First-principles data

| compound | symmetry | method | remark | formation energy from the elements [eV atom⁻¹] |
|---|---|---|---|---|
| Y2ScGe2 | P4/mbm | DFT (PBEsol) | - | -0.91 |
| ordered GeS₀.₅Te₀.₅ | R3m | DFT (PBEsol) | - | -0.17 |
| Mn₃FePt₂Al₆ | I4mm | PET-OMat-S (machine-learned potential) | - | -0.50 |
| UWC2 | Pnma | SCAN+rVV10 | doubtful: it includes the strain energy of another functional's geometry | -0.26 |